Computed values

Crystal & System & Theory & Remark & Result \\
\hline
isolated titanium adatom on an unsupported 2H-MoTe₂ monolayer & - & hybrid DFT (HSE06) & the same atoms are lower as another defect; may be a broken-symmetry spin state; such sites, shapes and spins missed their lab check & net spin moment (charge -1) 3 μB \\
amorphous multicomponent oxide with In, Ga and Zn cations in a mole ratio of 1:3:6 & O atom (bonded to 1 Ga and 3 Zn; 3.00 Å from the defect) at interstitial H (charge -1; as H on metal; nearest metals Ga at 1.6 Å, Zn at 1.9 Å, Zn at 2.6 Å, Ga at 2.7 Å and Ga at 3.1 Å) & DFT (r2SCAN) & not checked against measurements; a learned potential made the glass; usually not the lowest form at this charge; without the cell's charged background, about 0.2 eV higher per unit of positive charge; with the core hole its sign may differ & initial-state O 1s binding-energy shift (relative to its element's mean in the defect-free film) 0.16 eV; initial-state O 1s binding-energy shift (relative to the same atom without the defect) 0.06 eV \\